Simulation summary

A complex of a calcium-on-gallium substitution and an oxygen vacancy in monoclinic gallium oxide (charge 0, spin 1/2, on the O site with 3 Ga at a mean 1.91 Å and the Ga site with 6 O at a mean 2.00 Å, about C1 symmetry, nucleus: Ga with 3 O at 1.83 to 1.86 Å, with the most spin) was studied in DFT-HSE06 (remark: this charge is never the stable one; the isotropic part lacks core polarization), where its gallium-69 hyperfine parameter along the principal axis of weakest coupling equals 2171 MHz, its gallium-69 hyperfine parameter along the principal axis of second-strongest coupling equals 2171 MHz and its ⁶⁹Ga principal hyperfine coupling constant (largest in magnitude) equals 2418 MHz.
A complex of a cadmium-on-gallium substitution and a magnesium-on-gallium substitution in wurtzite gallium nitride [P6₃mc] (charge 0, spin 1, about Cs symmetry, nucleus: Ga with 4 N at 1.92 to 1.95 Å, 3.82 Å from the atom with the most spin, mean of 2 alike) was studied in DFT-HSE06 (remark: the isotropic part lacks core polarization), where its gallium-69 hyperfine parameter along the principal axis of weakest coupling equals -15.5 MHz, its gallium-69 hyperfine parameter along the principal axis of second-strongest coupling equals -18.6 MHz and its ⁶⁹Ga principal hyperfine coupling constant (largest in magnitude) equals -19.5 MHz.